Calculated properties

Si–O bond cleavage in SiH2(OSiH3)–OSiH3 (HSQ cluster model) by OH⁻ in aqueous solution (3 further explicit waters, etchant at 1 mol/L, associative path) was studied in ωB97M-V/SMD//B3LYP-D4 (remark: this method missed its lab check), where its E_elec(RC) rel. to isolated reactants equals -23.8 kJ mol⁻¹, its electronic energy of TS1 (Si–O bond formation and H transfer) relative to the separated reactants equals -24.0 kJ mol⁻¹, its E_elec rel. to isolated reactants (INT, adduct) equals -83.2 kJ mol⁻¹, its electronic energy ΔE of the second TS (rupture of the Si–O bond) measured from the separated reactants equals -58.8 kJ mol⁻¹ and its relative electronic energy of the product complex (separated reactants set to zero) equals -75.8 kJ mol⁻¹. Within r2SCAN+rVV10 on rescaled rev-vdW-DF2 geometries, substitutional C at the Si site 0.4 Å below the Sc-terminated ScSi(010) surface (axes c < a < b) (remark: the same calculation in rev-vdW-DF2 missed its lab check on pure metals; reference state: run without spin, though it may be magnetic) is found to have a seg. energy (ref. like site at depth 5.4 Å, negative favors this site) of 0.01 eV. Within r2SCAN+rVV10, the reaction Hf(NEtMe)4 → C12H31HfN4* + H* (by C-H scission; Hf(NEtMe)4 = tetrakis(ethylmethylamido)hafnium) at a full inhibitor layer of trimethoxy(propyl)silane (bound by Si(nPr)(OMe)3 → SiC6H15O3* + ½ H2; 1.9 per nm²), less one molecule per cell, on clean Ru(0001) (1.57 nm² cell) (remark: not checked against measurements) is found to have a transition-state energy relative to the separated reactants of -1.40 eV, an activation barrier relative to the adsorbed state of 0.90 eV, an inhibitor-induced shift in transition-state energy (inhibited minus uninhibited surface, each at its best site) of 2.06 eV and an energy change of reaction from isolated reactants to adsorbed products of -2.24 eV. Within HISS, a germanium-for-silicon substitution in β-Si3N4 in P63/m, No. 176 (net spin 0 μB at charge 0 and 1 μB at charge -1) (remark: one charge is never the lowest (negative U); such values missed their lab check) is found to have an E_rel (q = 0, from the q = -1 geometry) of 1.81 eV, an electron–phonon coupling strength (Huang–Rhys factor) in charge state 0, from the geometry of charge state -1 of 36, an effective phonon frequency ħΩ for charge state 0 in the 0/-1 configuration coordinate diagram of 46 meV, an effective phonon frequency ħΩ for charge state -1 in the 0/-1 configuration coordinate diagram of 44 meV and a spectral width of the emission at T = 0 K (h⁺ capture, initial q = -1) of 0.74 eV. Within RPBE//rev-vdW-DF2, the elementary step Al(iPr-MeAMD)(C2H5)* → Al(C2H5)* + iPr-MeAMD* over NiAl(110) with mixed Al/Ni termination (iPr-amd: N,N'-diisopropylacetamidinate) is found to have an activation energy from the adsorbed reactant of 1.28 eV. Dissolved Au in CuAl2 in I4/mcm (rich limits set by the pure elements or spontaneous vacancies, ignoring other compounds) was studied in PBEsol on r2SCAN geometries (remark: the same calculation in r2SCAN missed its lab check; this route is in doubt), where its equilibrium activation energy for diffusion by the Al vacancy mechanism, relative to its most stable site (Cu-rich limit) equals 1.61 eV and its equilibrium Ea for Al-vacancy-assisted diffusion from the ground-state site, Al-rich equals 2.59 eV. One impact of a neutral 6.8 eV Xe atom on clean Pt(111) (incident at 30° from the normal, on a line that passes 1.38 Å from Pt at the top and 1.69 Å from Pt at the top, slab at 0 K, depths below the host's highest atom, negative above it) was studied in r2SCAN molecular dynamics (remark: one trajectory, not a mean), where its distance from the impinging particle to its closest neighbor after 118.7 fs of simulation time equals 2.24 Å, its distance from the impinging particle to its closest neighbor after 154.7 fs of simulation time equals 2.68 Å, its distance from the impinging particle to its closest neighbor after 190.7 fs of simulation time equals 2.79 Å, its distance from the impinging particle to its closest neighbor after 226.7 fs of simulation time equals 3.08 Å, its distance from the impinging particle to its closest neighbor after 298.7 fs of simulation time equals 3.91 Å and its distance from the impinging particle to its closest neighbor after 334.7 fs of simulation time equals 4.45 Å. Within HSE06 on r2SCAN+rVV10 geometries, an isolated slab of 5 cation layers cleaved from bulk rutile SnO2 (P42/mnm) along the (100) plane (bare) (remark: not checked against measurements; the k-mesh can miss a band edge) is found to have an ionization energy averaged over both surfaces of 9.13 eV, an Eea averaged over the two sides of 6.08 eV and a computed band gap (counting any surface states) of 3.0 eV. Within r2SCAN+rVV10, a self-supporting (001)-cut sheet of tetragonal anatase (I41/amd) TiO2 made up of 8 layers of cations (bare) (remark: not checked against measurements; these methods wrongly put other TiO2 phases below rutile) is found to have a relative energy with respect to the bulk rutile phase (P42/mnm) of 297.9 meV per cation and an energy of the bulk counterpart above bulk rutile (P42/mnm) of -4.3 meV per cation. Rh(CH2CHCHCH2)Cp adsorbed on Rh(211) precovered with 11.2 H per nm² (1.78 nm² cell) was studied in optB88-vdW//rev-vdW-DF2 (remark: the same calculation in rev-vdW-DF2 missed its lab check on clean surfaces; it binds differently on the clean surface), where its coverage-induced change in adsorption energy from the clean surface (positive if weaker) equals 1.12 eV. Ti-substituted ZrO2 with the tetragonal P42/nmc structure and an Ti cation fraction of 6.25% (clamped to the polar phase's (001) plane at 0% biaxial strain, in its own lowest orientation, one quasi-random Zr30Ti2O64 cell) was studied in r2SCAN (remark: the same calculation in r2SCAN+rVV10 missed its lab check), where its relative energy with respect to the ferroelectric Pca2_1 film equals 20.7 meV per formula unit. L12 Al3Lu in Pm-3m, No. 221 (averaged over orientations, single crystal with fully diffuse surfaces) was studied in PBEsol + a Boltzmann size-effect model (remark: not checked against measurements; its bulk resistivity comes from a calculation that missed its lab check), where its resistivity at 295 K for a film thickness of 5 nm equals 18.8 μΩ cm, its resistivity at 295 K for a film thickness of 10 nm equals 13.4 μΩ cm, its resistivity at 295 K for a film thickness of 20 nm equals 10.4 μΩ cm and its resistivity at 295 K for a film thickness of 50 nm equals 8.52 μΩ cm. Si–Si bond cleavage in the SiGe cluster model SiH2(OH)-Si(GeH3)3 by OH⁻ in aqueous solution (3 further explicit waters, etchant at 1 mol/L, associative path) was studied in ωB97M-V/C-PCM//B3LYP-D4 (remark: this method missed its lab check; the change with temperature is unreliable), where its base-10 logarithm of the per-bond Eyring rate in s⁻¹ at 80 °C and an etchant concentration of 1 mol L⁻¹ equals 5.8. Within scalar-relativistic r2SCAN, the N–I pair (neutral atoms, isolated) (lowest electronic state found, spin-unrestricted) is found to have a ⟨S**2⟩ at r = 1.8 Å of 2.02 and a ⟨S**2⟩ at r = 2 Å of 2.02. the reaction N2H4* → NH2NH* + H* on Mo(111) was studied in rev-vdW-DF2, where its nitrogen-hydrogen distance in the activated complex (bond being broken) equals 1.32 Å, its TS imaginary mode frequency with a frozen slab (absolute value) equals 1247 cm⁻¹, its net Bader charge of the adsorbate at the transition state equals -0.36 e and its zero-point energy contribution to the forward activation barrier equals -0.18 eV. Within rev-vdW-DF2, the saddle point for O migration into the Si-terminated (10-12) surface of TaSi2 (the most weakly bound atom of an adsorbed layer of 4.9 O atoms/nm² (5 per cell), with the others left on the surface, between its most stable site up to 2.15 Å deep and that 2.15 to 4.3 Å deep) is found to have a maximum host-atom displacement induced by all O atoms in the cell of 0.95 Å and a host-lattice strain energy per cell due to all O atoms of 4.25 eV. the gas-phase reaction SnH3(vinyl) → SnH4 + C2H2 was studied in PBE0-D3(BJ) (remark: not checked against measurements), where its HTS − H_reactants at 298 K, single step equals 342.2 kJ mol⁻¹ and its entropy of activation at 298 K and 1 bar (one step) equals 12 J/(mol K). The reaction Ga-O + H2 → Ga-H + H-O of one molecule with one Ga-O bond in amorphous InGaZnO4 network (mean over 3 typical bonds) was studied in r2SCAN+rVV10 (remark: this method missed its lab check on reaction energies; a learned potential made the glass; the search is unsure in glasses with a metal; reducing the cations instead may be far more favourable; at some sites the attacked bond doesn't fully break), where its E(product) − E(empty glass) − E(free molecule) equals 0.92 eV. Within PW6B95-D3(BJ)//ωB97X-D3(BJ), the pre-reaction complex of the gas-phase addition VOCl3 + BH3 → VH(BH2O)Cl3 (singlet) (remark: not checked against measurements) is found to have a relative enthalpy ΔH at 298 K (isolated reactants taken as zero) of -66.9 kJ mol⁻¹. An interstitial sodium atom in C40 MoSi2 was studied in DD-RSH-CAM (remark: an unsure finite-size correction; the carriers may be the host's own; a lower state may be missing; this method missed its lab check), where its (+/0) defect level above the top of the valence band equals 0.13 eV and its (+/0) defect level below the bottom of the conduction band equals 0.23 eV. Within r2SCAN+rVV10, the reaction O-Hf(NEtMe)3* + H2O → O-Hf(NEtMe)2(OH)* + HNEtMe (co-reactant's ligand exchange; following O-H* + Hf(NEtMe)4 → O-Hf(NEtMe)3* + HNEtMe; the grafted Hf is bonded to one O and one OH of the surface) on hydroxylated hexagonal La2O3(0001) with a surface OH concentration of 10.0 × 10¹⁴ cm⁻² (1.20 nm² cell) is found to have a difference in zero-point energy between the transition state and the adsorbed state of -0.09 eV, a zero-point energy correction to the transition-state energy relative to the separated reactants of 0.01 eV, a ZPE correction to the adsorption energy of the unreacted adsorbed state of 0.11 eV and a ΔZPE of reaction (separated reactants → separated products) of 0.12 eV. [Ni(H3SiO4)(H2O)5]+ (solvent: water) (octahedral, triplet, ligand bound by 1 O, protonated at O ×3; ligand, in any protonation state: silicate) was studied in B3LYP-D4/C-PCM with no outer waters, where its highest normal-mode frequency (harmonic) equals 3825 cm⁻¹. the reaction HCHO* → CH2* + O* on Mo/N-terminated β-Mo2N(001) was studied in rev-vdW-DF2 (remark: this method missed its lab check), where its activation energy from the adsorbed reactant equals 1.04 eV and its apparent activation energy relative to the gas-phase reactant equals -1.28 eV. Within ωB97M-V/SMD//B3LYP-D4, the aqueous cleavage of the Si-N bond of Si(NH2)3-N(SiH3)2 (a cluster model of silicon nitride) by acetic acid (3 further explicit waters, etchant at 1 mol/L, associative path) (remark: this method missed its lab check; probably overstates the barrier, as another protonated group would leave first; ωB97M-V's Si-N barriers are far below those from measured etch rates) is found to have an electronic part (gas phase) of the Gibbs activation barrier at 25 °C of 69.9 kJ mol⁻¹, a continuum solvation component of the Gibbs free energy barrier at 25 °C of 37.9 kJ mol⁻¹, a zero-point energy contribution to the Gibbs free energy of activation at 25 °C of -5.9 kJ mol⁻¹, a thermal correction to ΔH‡ at 25 °C (ZPE not included) of -1.3 kJ mol⁻¹ and an entropic contribution (−TΔS‡) to the Gibbs free energy of activation at 25 °C of 3.6 kJ mol⁻¹. A tungsten-for-hafnium substitution in monoclinic hafnium zirconium oxide HfZrO4 in P21, No. 4 (an ordered alloy, with the pure elements as reservoirs) was studied in rev-vdW-DF2 with HSE06 band edges (remark: not checked against measurements), where its formation energy for EF in the middle of the band gap equals 5.02 eV and its preferred defect charge q with the electron chemical potential at mid-gap equals 2 e. Within CCSD(T)//ωB97X-D3(BJ), the gas-phase ligand-exchange reaction YCl3 + Al(CH3)3 → Y(CH3)Cl2 + Al(CH3)2Cl (remark: not checked against measurements) is found to have a H(products) − H(reactants) at 298 K of 64.3 kJ mol⁻¹. Within PBE0-D3(BJ)//ωB97X-D3(BJ), the Cu⁺ + NH2⁻ ion-pair channel in electron collisions with gas-phase Cu(NH2) (remark: not checked against measurements) is found to have a thermodynamic threshold energy at 0 K of 9.84 eV. interstitial hydrogen in amorphous indium gallium oxide (In:Ga = 1:2) (180-atom sample no. 1, Fermi level at the conduction band minimum, against ½H2) was studied in DD-PBE0 (remark: a learned potential made the glass; not checked against measurements), where its formation energy of the most favorable site in the +1 charge state equals -0.43 eV and its formation energy at the most stable site in charge state -1 (hydride only at charge -1) equals 0.04 eV. Within r2SCAN+rVV10//rev-vdW-DF2, atomic H adsorbed on Al-terminated RuAl(100) precovered with 20.5 O per nm² (1.07 nm² cell) (remark: the same calculation in rev-vdW-DF2 missed its lab check on clean surfaces; the surface itself rearranges; an adsorbed state may be short-lived; the layer has a lower arrangement that the search missed; may include a further rebuilding of the surface) is found to have a formation energy w.r.t. H2 gas of -0.71 eV and a coverage-induced change in adsorption energy from the clean surface (positive if weaker) of -0.61 eV. Within r2SCAN, P on C's site in Si2CN4 in Aea2 is found to have a minimum P–N interatomic distance in charge state +1 of 1.49 Å, a phosphorus displacement from the lattice site in the +1 charge state of 0.73 Å, a minimum P–N interatomic distance in charge state 0 of 1.53 Å, a phosphorus displacement from the lattice site in the 0 charge state of 0.55 Å, a minimum P–N interatomic distance in charge state -1 of 1.57 Å and a phosphorus displacement from the lattice site in the -1 charge state of 0.68 Å. Within PBE0-D3(BJ)/SMD//B3LYP-D4 with 12 explicit outer waters, the reaction [Ti(OH)4(H2O)2] + C2H6O2 ⇌ [Ti(C2H5O2)(OH)3] + 3 H2O in aqueous solution (ligand, in any protonation state: ethylene glycol) (remark: not checked against measurements, and ωB97M-V/SMD's mean absolute error on binding constants is 1.8 log units) is found to have a log Keq at 25 °C of 5.1. the Te–Au pair (neutral atoms, isolated) (lowest electronic state found, relative to the separate atoms) was studied in scalar-relativistic ωB97M-V (remark: not checked against measurements), where its pair interaction energy at an interatomic distance of 0.4 Å equals 8800.4 eV, its pair interaction energy at an interatomic distance of 0.45 Å equals 6144.9 eV, its pair interaction energy at an interatomic distance of 0.5 Å equals 4446.5 eV, its pair interaction energy at an interatomic distance of 0.6 Å equals 2495.3 eV, its pair interaction energy at an interatomic distance of 0.7 Å equals 1444.8 eV and its pair interaction energy at an interatomic distance of 0.8 Å equals 863.1 eV.